Calculated properties

Formula, Space group, Case, Functional, Remark, Result
MgCa₂Ba, P4/mmm, "(1 1 0) surface plane, film 5.5 angstroms in thickness", r2SCAN+SOC, -, γ_surf 0.43 J/m^2
InCdTiCl6, P312, -, r²SCAN, -, hole effective mass mh* harmonically averaged over directions 4.178 m_e; maximum site-projected spin moment 0.880 Bohr magnetons
CrCoAs₂, Pmn2₁, "(1 0 0) surface plane, film 6.9 angstroms in thickness", GGA-PBEsol, -, electronic density of states near the Fermi level (within about 0.4 eV) 0.866 states/eV per atom; spin polarisation of the electronic states near the Fermi level 19.82 %; maximum site-projected spin moment 2.693 Bohr magnetons
MnFe2Ni3, Amm2, "(010) surface, 6.9 Å film", BEEF-vdW, doubtful: it includes the strain energy of another functional's geometry, γ_surf 2.09 J/m^2
ZnHg₂S₃, Cmc2₁, "(0 1 0) surface plane, film 10.5 angstroms in thickness", SevenNet-l3i5 (machine-learned potential), -, γ_surf 0.20 J/m^2
TaBi6O12, R-3, -, r2SCAN+SOC, doubtful: the cell's symmetry or starting geometry may have kept it from a lower structure, electronic density of states near the Fermi level (within about 0.4 eV) 0.384 states/eV per atom
CoNiAs, F-43m, "(110) surface, 9.5 Å film", HSE03, -, electronic density of states near the Fermi level (within about 0.2 eV) 0.410 states/eV per atom
BiZnSrF, P4/nmm, -, HSE, -, mean atomic volume 23.1 A^3/atom
Hf4IrAu, P4/mmm, "(110) surface, 4.6 Å film", DFT-LDA, -, vacuum work function 3.72 eV
wolframite indium tantalate, P2/c, -, GGA-PBEsol, -, shortest interatomic distance 1.898 Å
BiKO₂, C2/c, "substitutional Sn impurity at the Bi site, on 1 of 8 sublattice sites", HSE, doubtful: it includes the strain energy of another functional's geometry, substitutional energy 0.13 eV
AgY₅Se₂S₂, C2/m, -, PET-MAD-S 1.6 (machine-learned potential), -, transverse acoustic velocity vT in polycrystalline form 2.497 km s⁻¹; elastic Debye temperature θD 290.6 K